Within PET-OMAD-S (machine-learned potential), Ba₈Pd₂Pt₃ [No. 12] is found to have a formation energy of -0.5 eV/atom.
Within PET-MAD-S 1.6 (machine-learned potential), Ti-site Zr (ZrTi) in AgTiZn₆ [No. 123] (1 out of 4) is found to have a substitution energy of -0.3 eV.
BrCrSe [No. 156] was studied in rVV10, where its largest spin moment on one atom equals 2.967 μB.
Within BEEF-vdW, AgAu₄CaMg [No. 119] is found to have a volume of 21 Å³/atom.
Within PBEsol+DMFT, Zr-site Hf (HfZr) in CrN₄Ti₂Zr [No. 123] (1 out of 4) is found to have a largest lasting moment of a d shell in the paramagnet of 2.665 μB and a largest instantaneous moment of a d shell of 3.039 μB.
Mg₂Pd₂Sc [No. 164] was studied in PET-OMAD-S (machine-learned potential), where its lowest optical phonon at the zone centre (negative if imaginary) equals 118.7 cm⁻¹.
Within r2SCAN+rVV10, Zr substituting for V in Sc3VO7 [C2221] (1 in 4) is found to have a substitution energy of -0.1 eV.
Within DFT-HSE06, Ruddlesden-Popper Al₂Gd₂O₇Sr is found to have a calculated widest gap near the Fermi level of 5.153 eV, a calculated gap between filled and empty levels of 5.153 eV and a largest spin moment on one atom of 6.926 μB.
Fe₅Si₃ [No. 193] was studied in vdW-DF-cx, where its density of states within about 0.4 eV of the Fermi level equals 0.917 states/eV per atom, its spin polarisation near the Fermi level equals -42.49 % and its largest spin moment on one atom equals 1.826 μB. Measurements on Fe5Si3 (P63/mcm) find an ordered moment of 1.05 μB (D8_8 (Mn5Si3 type), for Fe, 0 K, 4d site).
Within DFT-r2SCAN, BaIrRhSn₂ [No. 119] is found to have a lattice constant a of 4.486 Å, a lattice constant c of 12.03 Å, a density of 9.192 g/cm³, a mean distance to the nearest neighbour of 2.808 Å and a shortest distance between two atoms of 2.614 Å.
Within DFT-r2SCAN, MgZn2NiO4 [Cmmm] is found to have a formation energy of -1.8 eV/atom.
the C₃TaTi₂ (101̄0) surface [No. 164] (10.7 Å thick) was studied in optB88-vdW, where its density of states within about 0.2 eV of the Fermi level equals 0.307 states/eV per atom.
Within SG4, the (11-20) surface of InAl4As4Sb [R3m] (6.2 Å film) is found to have an electron affinity of 4.8 eV.
Within DFT-HSE06, a neutral Au monovacancy (VAu) (site 1 of 2) in Au₆InMg [No. 187] (24-atom supercell, referenced to the pure elements) (remark: doubtful: it includes the strain energy of another functional's geometry) is found to have a formation energy of 0.5 eV.
the AgCuMg (001) surface [No. 129] (10.0 Å thick) was studied in DFT-PBEsol, where its density of states within about 0.2 eV of the Fermi level equals 0.366 states/eV per atom.
Within DFT-HSE06, Cd-site Cu (CuCd) (site 6 of 7) in Cd₇S₂Te₅ [No. 160] (1 out of 21) is found to have a calculated gap between filled and empty levels of 0.000 eV.
Within WC, a (101) film of TiHg (about 14 Å thick, with Cd for the outermost Hg) is found to have a magnetic moment of 0.5 μB/atom.
Within DFT-PBEsol, a film with its surfaces parallel to the (100) planes of GaMnPd₂ (~8 Å slab cut parallel to {110} of the tetragonal parent structure, with Cd occupying the outermost Ga sites) is found to have a magnetic moment of 1.1 μB/atom.
Within PET-OMat-S (machine-learned potential), As substituting for Al (next to 9 Al and 3 Mo) in MoAl5 [R-3c] (1 in 40) is found to have a substitution energy of 0.9 eV.
PdSr₂ [No. 140] was studied in SCAN+rVV10, where its calculated band gap equals 0.0 eV.
F-site O (OF) in FK [No. 221] (1 out of 16) was studied in DFT-r2SCAN, where its lattice constant a equals 3.186 Å, its mean distance from the doped site to its 8 nearest neighbours equals 2.783 Å and its change in volume per atom equals 0.735 %.
Within DFT-HSE06, CaMo₂O₈Pb [No. 82] is found to have a volume of 14 Å³/atom.
the Cu₂Ti (101̄0) surface [No. 191] (14.5 Å thick) was studied in optB86b-vdW, where its density of states within about 0.2 eV of the Fermi level equals 0.832 states/eV per atom.
Ir-site Fe (FeIr) in IrNb₃ [No. 223] (1 out of 8) was studied in r2SCAN+rVV10, where its density of states within about 0.4 eV of the Fermi level equals 0.679 states/eV per atom.
Within DFT-PBEsol, zircon-type HoO₄P is found to have a largest spin moment on one atom of 3.871 μB.
the NV₂Zn (101̄0) surface [No. 194] (5.0 Å thick) was studied in DFT-r2SCAN, where its work function equals 4.1 eV.
Within PET-OMAD-S (machine-learned potential), the HgS₂Sn (112̄0) surface [No. 164] (10.9 Å thick) is found to have a surface energy of 0.3 J/m2.
Within DFT-HSE06, O-site Br (BrO) (site 3 of 8) in O₂Si [No. 1] (1 out of 32) (remark: doubtful) is found to have a calculated widest gap near the Fermi level of 3.075 eV. Measurements on undoped O2Si (phase not stated) find a band gap of 8.8 eV (approximate value).
F₆RhZn [No. 148] was studied in DFT-r2SCAN, where its lattice constant a equals 4.979 Å, its lattice constant c equals 13.66 Å, its density equals 4.795 g/cm³, its mean distance to the nearest neighbour equals 1.931 Å and its shortest distance between two atoms equals 1.919 Å.
Within DFT-PBEsol, SrRuRhP2 [I-4m2] is found to have a volume of 18 Å³/atom.
the InSbSe₂ (101̄0) surface [No. 166] (4.8 Å thick) was studied in TASK, where its calculated band gap equals 0.0 eV.
Within HSE12s, a neutral Pt monovacancy (VPt) in Cu₂PtRh [No. 123] (32-atom simulation cell) is found to have a density of states within about 0.4 eV of the Fermi level of 0.778 states/eV per atom.